Task: estimate the DFT-HSE06 result for Co_Ni (site 1 of 4) in MgSc3Ni8 (Cm, #8) (1 of 24 replaced).
Answer: spin polarization P close to the Fermi level -22.24 % and highest spin moment of any atom 1.928 μB

Task: estimate the OFR2 result for Ta3AlC2 MAX phase.
Answer: density of electronic states g(E) within roughly 0.4 eV on either side of the Fermi level 0.193 states/eV per atom

Q: What does PET-OMAD-S (machine-learned potential) give for Y4Sc3 (I4/mmm) (remark: without LO-TO splitting)?
A: The highest Γ-point phonon frequency is 176 cm⁻¹.

Task: estimate the DFT-r2SCAN result for Al_Cd (site 2 of 4) in Mg2Cd4S5Se (Cm, #8) (1 of 12 replaced).
Answer: unit-cell edge length a 15.26 Å, lattice constant b 4.142 Å, unit cell dimension c 9.828 Å, average of the 4 shortest interatomic distances from the doping site 2.333 Å and relative change in volume per atom -0.291 %

Q: What does DFT-r2SCAN give for TaNb2Mo13 (P4/mmm, #123)?
A: The Hill shear modulus is 119.7 GPa, the aggregate Young's modulus Y (VRH) is 310.8 GPa, the ΔH_mix relative to Nb3Mo13 (Pm-3m) and Ta3Mo13 (Pm-3m) is -0.176 meV/atom, the Hill-averaged Poisson ratio is 0.299, the polycrystalline longitudinal sound velocity is 6.308 km s⁻¹ and the transverse sound velocity vt of the polycrystalline aggregate is 3.380 km s⁻¹.

Q: What does PET-OMAD-S+D3(BJ) (machine-learned potential) give for the (100) face of CsCu2Cl2I (P21/m, #11) (14.1-Å-thick slab)?
A: The surface energy σ is 0.30 J m-2.

Q: What does DFT-PBEsol give for Pb_In (6-fold site) in Pd2In3 (P-3m1, #164) (1 of 18 replaced)?
A: The energy of substitution is 0.85 eV.

Task: estimate the mBEEF result for HfTi2TaS2Te5Se (Pm, #6) (remark: doubtful: it includes the strain energy of another functional's geometry).
Answer: formation enthalpy -0.89 eV per atom

Experimentally, As2Se3 (phase not stated) has a smallest direct gap of 2.0 eV (single crystal, 300 K, optical absorption).
Task: estimate the LDA (VWN) result for arsenic(III) selenide (P-3m1, #164).
Answer: computed minimum direct energy gap 0.560 eV

Q: What does DFT-HSE06 give for neutral V_Zr in a sheet of Zr2TaSe6 (vs. pure elements, 36 atoms/cell) (remark: doubtful: it includes the strain energy of another functional's geometry)?
A: The ΔEf is 4.01 eV.

Q: What does DFT-PBEsol give for the (11-20) surface of MgIn6Sn2 (P-3m1) (5.2 Å film) (remark: doubtful)?
A: The density of electronic states g(E) within roughly 0.2 eV on either side of the Fermi level is 0.514 states/eV per atom.

Q: What does DFT-HSE06 give for NiIn3 (P42/mnm) (remark: doubtful: it includes the strain energy of another functional's geometry)?
A: The formation enthalpy is -0.12 eV per atom.

Task: estimate the DFT-PBEsol result for the (100) face of MgAg2GeTe4 (I-42m, #121) (12.7-Å-thick slab).
Answer: computed Eg 0.43 eV

Q: What does DFT-HSE06 give for a (110) film of HfFeRhAl (about 9 Å thick) (remark: doubtful)?
A: The vacuum work function is 4.19 eV.

Q: What does HISS give for the (100) face of Sr2Cu2Zn (Immm, #71) (4.2-Å-thick slab)?
A: The computed Eg is 0.00 eV.

Task: estimate the DFT-HSE06 result for Cl_O in Zr3O (R-3c, #167) (1 of 8 replaced) (remark: doubtful: it includes the strain energy of another functional's geometry).
Answer: energy of substitution 4.78 eV

Task: estimate the DFT-HSE06 result for MgAuIn (F-43m) (remark: doubtful: it includes the strain energy of another functional's geometry).
Answer: formation enthalpy -0.42 eV per atom

Task: estimate the RPA@r2SCAN result for Fe3CoN4 (P-43m, #215).
Answer: ΔH_mix relative to CoN (F-43m) and FeN (F-43m) -20.66 meV/atom

Task: estimate the DFT-HSE06 result for neutral Pd_V (site 2 of 7) in V13Pd3 (Amm2, #38) (cell size N_atoms = 32).
Answer: density of electronic states g(E) within roughly 0.4 eV on either side of the Fermi level 0.662 states/eV per atom

Q: What does DFT-HSE06 give for Bi_Sb in BaSrAgSb (F-43m, #216) (1 of 8 replaced)?
A: The computed maximum gap around the Fermi energy is 0.490 eV and the computed energy of the lowest unoccupied state relative to the highest occupied state is 0.490 eV.

Q: What does LMBJ give for neutral V_Si (site 2 of 3) in elemental silicon (C2/m, #12) (cell size N_atoms = 54) (remark: doubtful: the moment doesn't fit the electron count, so bands are partly filled on this k-mesh)?
A: The net spin magnetisation per cell is 1 μB and the highest spin moment of any atom is 0.209 μB.

Task: estimate the DFT-r2SCAN result for neutral V_Mg (15-fold site) in CaMg6Cu6 (P6/mmm, #191) (cell size N_atoms = 39).
Answer: density of electronic states g(E) within roughly 0.4 eV on either side of the Fermi level 0.427 states/eV per atom

Q: What does optPBE-vdW give for the (110) surface of ScHfRhZn (P4mm) (6.9 Å film) (remark: doubtful: it includes the strain energy of another functional's geometry)?
A: The surface energy σ is 1.54 J m-2.

Q: What does HSEsol give for the (101) face of Ca5Ag4Zn (P4/mmm, #123) (10.7-Å-thick slab)?
A: The density of electronic states g(E) within roughly 0.2 eV on either side of the Fermi level is 0.524 states/eV per atom.